Calculated properties

At the an independent-particle absorption spectrum (r²SCAN+U) level, alpha-Cu₃V₂O₈ [#2] shows a theoretical maximum solar cell efficiency for a film 100 nm thick of 16.0 %.

At the an independent-particle absorption spectrum (r²SCAN+U) level, Cu₃(AsO₄)₂ [#2] shows a theoretical maximum solar cell efficiency for a film 100 nm thick of 10.4 %.

According to an independent-particle absorption spectrum (r²SCAN+U), CuV₂O₆ [#2] has a theoretical maximum solar cell efficiency for a film 100 nm thick of 7.8 %.

According to an independent-particle absorption spectrum (r²SCAN, shifted to HSE06's gap), MgMn6O12 [Cc] has a theoretical maximum solar cell efficiency for a film 100 nm thick of 5.9 % and a calculated offset of the absorption edge above Eg of 0.01 eV.

At the an independent-particle absorption spectrum (r²SCAN+U) level, CuZnW₂O₈ [#2] shows a theoretical maximum solar cell efficiency for a film 100 nm thick of 8.7 %.

At the r²SCAN with independent particles and G0W0's gap level, tetradymite-type Sb₂Te₂Se [#166] shows a theoretical maximum solar cell efficiency for a film 100 nm thick of 6.5 %.